Simulation summary

When the hexagonal Co(0001)/cubic Cu(100) interface, lattice match 3 is calculated with r2SCAN+rVV10, the work of separation per unit area is 3.59 J m-2, the shortest nearest-neighbour distance across the interface is 2.37 angstrom and the contact potential difference (CPD) is 0.455 eV.